GaN(10-10), with one NH2 on each top Ga and one H on each top N, reaction NH2* + N2H4 → NHNH2* + NH3 (surface group's replacement), 0.99 nm² cell / r2SCAN+rVV10 / bond distance of the new Ga-N bond in the product state 1.89 Å
otherwise clean (10-10)-oriented AlN surface, reaction Ga(C2H5)3(g) + NH2* → NH(Ga(C2H5)2)* + C2H6(g) (exchange with a surface group; the two bonds swap partners) at a surface Al atom, co-adsorbed H on an adjacent N, slab supercell with 1.23 nm² surface area per side / r2SCAN+rVV10 / bond distance of the new Ga-N bond in the product state 1.88 Å